Relaxed structures from a DFT study of Al on Ge's site at the 90° Shockley partial in Ge (Fd-3m)

They can include metastable forms and reference structures, such as a clean host or a free molecule. Learned potentials proposed many of the starting structures, and made any amorphous part.

The defect in the dipole's cell (AlGe575, charge +1), relaxed in r2SCAN:
576
Lattice="19.6666 -19.7399 -0.006 21.9507 19.7399 -0.0039 0 0 16.0607" pbc="T T T"
Ge 17.177 -13.555 0.047
Ge 24.101 -13.556 0.04
Ge 19.49 -12.736 0.038
Ge 26.37 -12.688 0.028
Ge 12.452 -10.284 0.033
Ge 14.789 -9.45 -0.003
Ge 32.073 6.048 0.034
Ge 34.405 6.951 0.045
Ge 27.42 9.459 -0.002
Ge 22.753 10.283 -0.006
Ge 29.755 10.301 0.036
Ge 15.839 12.701 0.031
Ge 22.718 12.749 0.042
Ge 18.109 13.567 0.045
Ge 21.934 -16.853 0.104
Ge 17.295 -16.019 0.1
Ge 7.8 -6.938 0.061
Ge 10.133 -6.04 0.052
Ge 10.121 -3.518 0.075
Ge 33.171 -3.02 0.113
Ge 5.281 -2.867 0.119
Ge 36.941 2.884 0.108
Ge 9.041 3.03 0.118
Ge 32.116 3.521 0.056
Ge 4.541 3.728 0.104
Ge 25.031 13.568 0.051
Ge 18.003 16.023 0.104
Ge 24.923 16.032 0.099
Ge 20.276 16.865 0.109
Ge 39.626 -0.41 0.203
Ge 2.586 0.423 0.208
Ge 4.939 -0.406 0.273
Ge 37.274 0.42 0.267
Ge 32.728 -0.644 0.543
Ge 9.486 0.652 0.551
Ge 30.348 -0.65 1.48
Ge 11.862 0.666 1.491
Ge 16.446 -0.414 1.76
Ge 23.405 -0.399 1.818
Ge 18.805 0.412 1.82
Ge 25.765 0.428 1.752
Ge 29.776 -10.223 1.933
Ge 32.088 -7.087 1.927
Ge 25.229 -6.983 1.936
Ge 20.661 -6.161 1.938
Ge 27.529 -6.179 1.911
Ge 20.776 -3.695 1.895
Ge 27.59 -3.738 1.87
Ge 13.729 -3.631 1.899
Ge 29.902 -3.031 1.855
Ge 16.13 -2.865 1.889
Ge 23.108 -2.854 1.882
Ge 19.101 2.867 1.886
Ge 26.083 2.879 1.883
Ge 12.308 3.047 1.862
Ge 28.488 3.641 1.881
Ge 21.431 3.708 1.894
Ge 14.62 3.754 1.873
Ge 14.681 6.194 1.918
Ge 21.55 6.173 1.941
Ge 16.982 6.996 1.938
Ge 23.879 6.997 1.948
Ge 10.121 7.102 1.936
Ge 12.434 10.238 1.939
Ge 22.952 -12.731 2.041
Ge 15.965 -10.271 2.01
Ge 22.914 -10.271 1.992
Ge 18.294 -9.455 1.995
Ge 11.288 -9.423 2.043
Ge 25.206 -9.431 1.979
Ge 18.331 -6.986 1.95
Ge 11.303 -6.914 2.047
Ge 34.363 -6.247 2.04
Ge 13.661 -6.116 1.958
Ge 28.55 6.127 1.952
Ge 7.848 6.258 2.048
Ge 30.91 6.92 2.034
Ge 17.005 9.444 1.983
Ge 30.92 9.431 2.04
Ge 23.915 9.466 1.997
Ge 19.297 10.284 1.996
Ge 26.244 10.281 2.009
Ge 19.258 12.744 2.047
Ge 18.482 -16.845 2.114
Ge 20.775 -16.018 2.105
Ge 13.663 -13.587 2.064
Ge 20.657 -13.558 2.052
Ge 15.989 -12.747 2.05
Ge 6.591 -6.14 2.073
Ge 34.299 -3.815 2.106
Ge 6.51 -3.666 2.114
Ge 36.522 -2.883 2.115
Ge 8.829 -2.767 2.122
Ge 33.374 2.782 2.114
Ge 5.69 2.898 2.122
Ge 35.7 3.676 2.099
Ge 7.913 3.826 2.113
Ge 26.219 12.756 2.053
Ge 21.553 13.571 2.056
Ge 21.44 16.032 2.108
Ge 23.735 16.858 2.116
Ge 1.472 -0.415 2.211
Ge 40.742 0.428 2.202
Ge 36.158 -0.428 2.3
Ge 6.051 0.445 2.304
Ge 8.431 -0.325 2.489
Ge 33.776 0.338 2.482
Ge 12.927 -0.314 3.572
Ge 29.287 0.327 3.567
Ge 26.886 -0.408 3.736
Ge 15.324 0.424 3.743
Ge 19.929 -0.416 3.834
Ge 22.281 0.429 3.831
Ge 28.63 -9.44 3.943
Ge 28.631 -7.02 3.923
Ge 30.948 -6.318 3.923
Ge 24.114 -6.143 3.938
Ge 30.949 -3.916 3.889
Ge 17.281 -3.697 3.903
Ge 24.222 -3.68 3.894
Ge 19.64 -2.873 3.898
Ge 26.54 -2.856 3.869
Ge 12.558 -2.763 3.898
Ge 29.652 2.779 3.888
Ge 15.67 2.87 3.873
Ge 22.571 2.886 3.898
Ge 17.986 3.694 3.894
Ge 24.931 3.708 3.897
Ge 11.259 3.932 3.894
Ge 18.096 6.156 3.942
Ge 11.262 6.334 3.932
Ge 13.579 7.035 3.929
Ge 13.58 9.455 3.95
Ge 26.371 -12.687 4.044
Ge 19.458 -10.271 4.008
Ge 26.338 -10.251 3.991
Ge 14.79 -9.45 4.014
Ge 21.769 -9.445 3.994
Ge 14.822 -6.965 3.971
Ge 21.804 -6.98 3.951
Ge 17.174 -6.165 3.953
Ge 25.037 6.177 3.952
Ge 20.406 6.993 3.952
Ge 27.391 6.974 3.966
Ge 20.441 9.457 3.999
Ge 27.419 9.459 4.013
Ge 15.873 10.263 3.995
Ge 22.752 10.283 4.009
Ge 29.758 10.291 4.048
Ge 15.839 12.699 4.048
Ge 21.941 -16.852 4.119
Ge 17.288 -16.02 4.11
Ge 17.178 -13.556 4.065
Ge 24.102 -13.555 4.056
Ge 19.491 -12.737 4.054
Ge 12.452 -10.283 4.051
Ge 7.801 -6.944 4.073
Ge 10.133 -6.042 4.067
Ge 10.121 -3.519 4.09
Ge 33.17 -3.016 4.125
Ge 5.28 -2.865 4.135
Ge 36.928 2.882 4.124
Ge 9.04 3.03 4.133
Ge 32.093 3.53 4.08
Ge 4.545 3.729 4.119
Ge 32.073 6.052 4.061
Ge 34.407 6.952 4.066
Ge 22.718 12.749 4.057
Ge 18.108 13.569 4.06
Ge 25.03 13.567 4.067
Ge 18.001 16.026 4.119
Ge 24.924 16.032 4.114
Ge 20.275 16.866 4.124
Ge 39.624 -0.409 4.216
Ge 2.588 0.424 4.224
Ge 4.941 -0.405 4.289
Ge 37.269 0.42 4.285
Ge 32.727 -0.637 4.562
Ge 9.485 0.652 4.566
Ge 30.348 -0.65 5.503
Ge 11.862 0.666 5.506
Ge 16.446 -0.414 5.774
Ge 23.404 -0.399 5.833
Ge 18.805 0.412 5.834
Ge 25.765 0.428 5.77
Ge 29.776 -10.223 5.948
Ge 32.088 -7.087 5.943
Ge 27.529 -6.179 5.926
Ge 20.776 -3.695 5.91
Ge 27.59 -3.738 5.886
Ge 13.729 -3.631 5.914
Ge 29.903 -3.032 5.872
Ge 16.13 -2.865 5.904
Ge 23.108 -2.854 5.898
Ge 19.101 2.867 5.898
Ge 26.082 2.878 5.901
Ge 12.308 3.047 5.877
Ge 28.487 3.64 5.91
Ge 21.431 3.708 5.906
Ge 14.62 3.753 5.888
Ge 14.681 6.194 5.933
Ge 15.965 -10.271 6.027
Ge 22.914 -10.271 6.007
Ge 18.294 -9.454 6.01
Ge 25.206 -9.431 5.994
Ge 18.331 -6.986 5.966
Ge 25.229 -6.983 5.951
Ge 20.66 -6.161 5.953
Ge 13.661 -6.116 5.974
Ge 28.55 6.126 5.972
Ge 21.55 6.173 5.955
Ge 16.982 6.996 5.954
Ge 23.88 6.998 5.964
Ge 10.121 7.102 5.951
Ge 17.005 9.444 5.999
Ge 23.915 9.466 6.012
Ge 12.434 10.238 5.955
Ge 19.297 10.284 6.01
Ge 26.244 10.281 6.025
Ge 18.484 -16.845 6.123
Ge 20.776 -16.018 6.115
Ge 13.663 -13.586 6.086
Ge 20.657 -13.558 6.068
Ge 15.989 -12.747 6.067
Ge 22.952 -12.731 6.056
Ge 11.288 -9.424 6.061
Ge 11.303 -6.914 6.062
Ge 34.362 -6.246 6.054
Ge 6.592 -6.141 6.085
Ge 34.297 -3.813 6.12
Ge 6.51 -3.667 6.127
Ge 36.521 -2.882 6.131
Ge 8.829 -2.767 6.137
Ge 33.375 2.782 6.124
Ge 5.689 2.898 6.139
Ge 35.7 3.677 6.119
Ge 7.912 3.826 6.13
Ge 7.848 6.258 6.063
Ge 30.91 6.921 6.063
Ge 30.92 9.431 6.058
Ge 19.258 12.744 6.061
Ge 26.219 12.756 6.068
Ge 21.553 13.57 6.071
Ge 21.44 16.031 6.122
Ge 23.735 16.858 6.13
Ge 1.472 -0.415 6.224
Ge 40.742 0.428 6.216
Ge 36.157 -0.428 6.319
Ge 6.052 0.445 6.32
Ge 8.431 -0.325 6.504
Ge 33.775 0.34 6.501
Ge 12.927 -0.313 7.587
Ge 29.287 0.332 7.588
Ge 19.927 -0.416 7.848
Ge 26.887 -0.408 7.754
Ge 15.325 0.424 7.758
Ge 22.278 0.428 7.846
Ge 28.63 -7.022 7.938
Ge 30.947 -6.32 7.939
Ge 30.949 -3.918 7.906
Ge 17.281 -3.697 7.918
Ge 24.222 -3.68 7.91
Ge 19.639 -2.873 7.913
Ge 26.54 -2.855 7.885
Ge 12.559 -2.762 7.913
Ge 29.657 2.783 7.916
Ge 15.671 2.871 7.888
Ge 22.565 2.885 7.91
Ge 17.989 3.694 7.91
Ge 24.921 3.709 7.91
Ge 11.259 3.932 7.91
Ge 11.262 6.334 7.947
Ge 13.579 7.035 7.945
Ge 19.458 -10.27 8.023
Ge 26.337 -10.252 8.006
Ge 14.789 -9.45 8.03
Ge 21.77 -9.445 8.009
Ge 28.629 -9.441 7.958
Ge 14.822 -6.965 7.986
Ge 21.804 -6.98 7.966
Ge 17.174 -6.165 7.968
Ge 24.114 -6.143 7.953
Ge 18.097 6.156 7.957
Ge 25.037 6.177 7.967
Ge 20.407 6.993 7.967
Ge 27.392 6.972 7.987
Ge 13.58 9.455 7.965
Ge 20.441 9.458 8.014
Ge 27.42 9.459 8.028
Ge 15.872 10.265 8.01
Ge 22.753 10.283 8.025
Ge 21.934 -16.853 8.135
Ge 17.297 -16.019 8.119
Ge 17.178 -13.555 8.082
Ge 24.101 -13.556 8.071
Ge 19.491 -12.736 8.069
Ge 26.37 -12.688 8.059
Ge 12.452 -10.285 8.068
Ge 7.801 -6.939 8.086
Ge 10.133 -6.04 8.082
Ge 10.121 -3.519 8.104
Ge 33.168 -3.016 8.139
Ge 5.281 -2.867 8.149
Ge 36.945 2.884 8.138
Ge 9.041 3.03 8.149
Ge 32.111 3.52 8.102
Ge 4.54 3.728 8.135
Ge 32.072 6.047 8.088
Ge 34.404 6.95 8.087
Ge 29.756 10.299 8.062
Ge 15.838 12.701 8.063
Ge 22.718 12.748 8.073
Ge 18.108 13.567 8.074
Ge 25.03 13.568 8.082
Ge 18.003 16.024 8.132
Ge 24.923 16.032 8.129
Ge 20.276 16.865 8.138
Ge 39.625 -0.41 8.23
Ge 2.586 0.423 8.239
Ge 4.939 -0.406 8.304
Ge 37.274 0.42 8.3
Ge 32.724 -0.64 8.581
Ge 9.486 0.652 8.582
Ge 30.342 -0.647 9.527
Ge 11.862 0.666 9.521
Ge 16.447 -0.414 9.79
Ge 23.401 -0.4 9.847
Ge 25.759 0.426 9.785
Ge 27.529 -6.18 9.941
Ge 20.775 -3.696 9.925
Ge 27.589 -3.74 9.902
Ge 13.729 -3.63 9.929
Ge 29.901 -3.03 9.887
Ge 16.13 -2.864 9.92
Ge 23.106 -2.855 9.912
Ge 18.806 0.413 9.85
Ge 19.102 2.867 9.915
Ge 26.071 2.879 9.907
Ge 12.309 3.047 9.892
Ge 28.467 3.63 9.934
Ge 21.433 3.708 9.923
Ge 14.621 3.753 9.904
Ge 14.682 6.194 9.948
Ge 15.966 -10.272 10.042
Ge 22.913 -10.272 10.023
Ge 29.775 -10.223 9.964
Ge 18.294 -9.455 10.025
Ge 25.205 -9.431 10.009
Ge 32.088 -7.086 9.959
Ge 18.331 -6.986 9.981
Ge 25.228 -6.984 9.967
Ge 20.66 -6.161 9.968
Ge 13.661 -6.114 9.989
Ge 28.557 6.121 9.988
Ge 21.551 6.173 9.971
Ge 16.982 6.996 9.969
Ge 23.88 6.996 9.979
Ge 10.121 7.102 9.966
Ge 17.005 9.444 10.014
Ge 23.916 9.465 10.027
Ge 12.434 10.238 9.97
Ge 19.297 10.284 10.026
Ge 26.245 10.281 10.04
Ge 18.474 -16.845 10.143
Ge 20.769 -16.02 10.134
Ge 13.658 -13.592 10.107
Ge 20.656 -13.559 10.084
Ge 15.982 -12.748 10.083
Ge 22.951 -12.732 10.072
Ge 11.288 -9.422 10.077
Ge 11.304 -6.913 10.077
Ge 34.361 -6.242 10.069
Ge 6.592 -6.143 10.102
Ge 34.297 -3.809 10.137
Ge 6.51 -3.668 10.143
Ge 36.524 -2.887 10.145
Ge 35.698 3.667 10.115
Ge 7.912 3.826 10.144
Ge 7.848 6.258 10.079
Ge 30.915 6.935 10.09
Ge 30.917 9.436 10.066
Ge 19.258 12.744 10.076
Ge 26.219 12.756 10.083
Ge 21.553 13.571 10.086
Ge 21.44 16.032 10.138
Ge 23.734 16.858 10.146
Ge 8.83 -2.767 10.152
Ge 1.469 -0.415 10.24
Ge 40.739 0.428 10.232
Ge 33.388 2.789 10.155
Ge 5.688 2.898 10.153
Ge 36.162 -0.436 10.33
Ge 6.051 0.445 10.335
Ge 8.431 -0.325 10.519
Ge 33.795 0.354 10.495
Ge 12.928 -0.313 11.603
Ge 29.254 0.336 11.603
Ge 26.875 -0.422 11.767
Ge 15.325 0.424 11.773
Ge 30.952 -3.913 11.92
Ge 17.283 -3.694 11.934
Ge 24.217 -3.686 11.925
Ge 19.641 -2.871 11.929
Ge 26.531 -2.862 11.9
Ge 12.559 -2.763 11.928
Ge 19.93 -0.415 11.864
Ge 22.281 0.429 11.862
Ge 29.658 2.768 11.909
Ge 15.672 2.871 11.903
Ge 22.57 2.886 11.928
Ge 17.989 3.694 11.925
Ge 24.928 3.707 11.928
Ge 11.259 3.932 11.925
Ge 19.456 -10.273 12.038
Ge 26.338 -10.251 12.022
Ge 14.792 -9.442 12.044
Ge 21.767 -9.447 12.025
Ge 28.629 -9.439 11.973
Ge 14.826 -6.959 12.001
Ge 21.802 -6.983 11.981
Ge 28.632 -7.019 11.954
Ge 30.948 -6.315 11.954
Ge 17.176 -6.162 11.983
Ge 24.111 -6.146 11.968
Ge 18.097 6.156 11.973
Ge 25.039 6.176 11.982
Ge 11.262 6.334 11.962
Ge 13.579 7.035 11.96
Ge 20.407 6.993 11.982
Ge 27.393 6.973 11.997
Ge 13.58 9.455 11.98
Ge 20.442 9.457 12.029
Ge 27.421 9.458 12.043
Ge 15.872 10.265 12.025
Ge 22.753 10.283 12.04
Ge 21.935 -16.852 12.15
Ge 17.279 -16.023 12.141
Ge 17.175 -13.558 12.095
Ge 24.101 -13.555 12.086
Ge 19.488 -12.738 12.084
Ge 26.371 -12.687 12.074
Ge 12.461 -10.279 12.081
Ge 7.802 -6.943 12.104
Ge 10.133 -6.041 12.098
Ge 10.121 -3.519 12.12
Al 32.081 3.514 12.115
Ge 32.071 6.035 12.094
Ge 34.383 6.964 12.096
Ge 29.758 10.294 12.079
Ge 15.838 12.701 12.078
Ge 22.718 12.748 12.088
Ge 18.108 13.567 12.09
Ge 25.031 13.568 12.097
Ge 18.003 16.023 12.148
Ge 24.923 16.032 12.145
Ge 33.17 -3.003 12.154
Ge 5.281 -2.867 12.165
Ge 39.621 -0.409 12.247
Ge 36.918 2.884 12.157
Ge 9.04 3.03 12.164
Ge 4.541 3.728 12.15
Ge 20.275 16.866 12.154
Ge 4.939 -0.407 12.319
Ge 2.586 0.423 12.254
Ge 37.267 0.421 12.315
Ge 32.741 -0.62 12.586
Ge 9.486 0.652 12.597
Ge 30.352 -0.641 13.521
Ge 11.862 0.666 13.537
Ge 16.447 -0.414 13.806
Ge 25.759 0.427 13.799
Ge 20.775 -3.696 13.941
Ge 27.593 -3.736 13.915
Ge 13.729 -3.629 13.944
Ge 29.905 -3.023 13.901
Ge 16.131 -2.864 13.935
Ge 23.106 -2.855 13.928
Ge 23.402 -0.4 13.865
Ge 18.806 0.413 13.866
Ge 19.102 2.867 13.93
Ge 26.073 2.879 13.937
Ge 12.309 3.047 13.907
Ge 28.471 3.629 13.911
Ge 21.433 3.708 13.938
Ge 14.621 3.753 13.919
Ge 22.913 -10.271 14.038
Ge 29.775 -10.223 13.978
Ge 18.293 -9.455 14.041
Ge 25.206 -9.431 14.024
Ge 32.088 -7.087 13.973
Ge 18.331 -6.986 13.996
Ge 25.229 -6.982 13.981
Ge 20.66 -6.161 13.984
Ge 27.53 -6.177 13.957
Ge 13.661 -6.114 14.004
Ge 28.557 6.12 13.997
Ge 14.682 6.194 13.964
Ge 21.551 6.173 13.986
Ge 16.982 6.996 13.984
Ge 23.88 6.996 13.993
Ge 10.121 7.102 13.981
Ge 17.005 9.444 14.029
Ge 23.916 9.465 14.043
Ge 12.434 10.238 13.985
Ge 19.297 10.284 14.041
Ge 20.77 -16.02 14.148
Ge 13.657 -13.592 14.104
Ge 20.656 -13.559 14.098
Ge 15.982 -12.749 14.095
Ge 22.951 -12.731 14.087
Ge 15.965 -10.273 14.055
Ge 11.288 -9.421 14.088
Ge 11.304 -6.913 14.093
Ge 34.361 -6.243 14.084
Ge 6.592 -6.143 14.117
Ge 34.296 -3.81 14.148
Ge 33.384 2.761 14.14
Ge 7.848 6.258 14.094
Ge 30.913 6.94 14.07
Ge 30.916 9.44 14.095
Ge 26.245 10.281 14.055
Ge 19.258 12.743 14.092
Ge 26.219 12.756 14.099
Ge 21.553 13.57 14.101
Ge 18.474 -16.845 14.156
Ge 6.51 -3.668 14.158
Ge 36.524 -2.888 14.162
Ge 8.83 -2.767 14.167
Ge 40.739 0.428 14.247
Ge 5.688 2.898 14.169
Ge 35.69 3.667 14.165
Ge 7.912 3.826 14.159
Ge 21.44 16.032 14.153
Ge 23.734 16.858 14.161
Ge 1.47 -0.415 14.255
Ge 36.16 -0.437 14.348
Ge 6.051 0.445 14.35
Ge 8.43 -0.325 14.534
Ge 33.79 0.341 14.54
Ge 12.928 -0.313 15.618
Ge 29.288 0.335 15.608
Ge 26.889 -0.406 15.78
Ge 15.325 0.424 15.789
Ge 30.949 -3.917 15.933
Ge 17.281 -3.697 15.949
Ge 24.223 -3.68 15.939
Ge 19.639 -2.873 15.944
Ge 26.54 -2.854 15.914
Ge 12.559 -2.762 15.944
Ge 19.928 -0.416 15.88
Ge 22.279 0.428 15.878
Ge 29.66 2.787 15.921
Ge 15.671 2.871 15.919
Ge 22.566 2.885 15.946
Ge 17.989 3.694 15.94
Ge 24.922 3.708 15.945
Ge 11.26 3.932 15.939
Ge 26.337 -10.252 16.037
Ge 21.77 -9.445 16.04
Ge 28.629 -9.441 15.988
Ge 14.822 -6.965 16.016
Ge 21.804 -6.98 15.996
Ge 28.631 -7.021 15.969
Ge 30.947 -6.319 15.968
Ge 17.174 -6.165 15.998
Ge 24.114 -6.142 15.983
Ge 18.097 6.156 15.988
Ge 25.037 6.177 15.998
Ge 11.262 6.334 15.977
Ge 13.579 7.035 15.975
Ge 20.407 6.993 15.997
Ge 27.392 6.972 16.006
Ge 13.58 9.455 15.995
Ge 20.441 9.458 16.045
Ge 15.873 10.265 16.04
Ge 19.458 -10.27 16.053
